DFT results

cuprous aluminum tetrabromide (C2/m); MACE-MPA-0+D3(BJ) (machine-learned potential); frequency of the lowest Γ-point optical mode (negative values denote imaginary frequencies): 44.69 cm⁻¹
VHf2IrO8 (Cmm2); MACE-MPA-0 (machine-learned potential); frequency of the lowest Γ-point optical mode (negative values denote imaginary frequencies): 92.92 cm⁻¹